Calculated properties

Calculations on the 6H-silicon carbide (10$\bar{1}$0) surface with DFT-r2SCAN yield a surface energy of 3.6 J/m². In the lab, SiC (phase not stated) shows a mean surface energy of 2.8 J/m² (ceramic). With DFT-r2SCAN, we obtain for a (112) slab of tetragonal Tc$_3$Co$_4$Si (technetium cobalt silicide) (I4/mmm) a surface energy of 2.6 J/m².